DFT results

When the Ba-Mg-Ag-Au compound BaMg₆AgAu₃ in Amm2, orthorhombic is calculated with DFT (r2SCAN), the Au–neighbour distance averaged over the 8 closest atoms is 2.856 angstrom.